r²SCAN+rVV10 run on Ge4 O1 S1 Se1 Te1 (space group Pm, no. 6) finished: mean atomic volume = 22.6 Å3/atom
PBE+D3(BJ) run on Hf1 Se6 Ti1 Zr1 (space group R3, no. 146) finished: mean atomic volume = 23.0 Å3/atom
PET-OMat-S (machine-learned potential) run on Pb4SSe3 (space group P4/mmm) finished: mean atomic volume = 29.3 Å3/atom
rev-vdW-DF2 run on ScGeBiTe4 (space group R3m) finished: mean atomic volume = 30.6 Å3/atom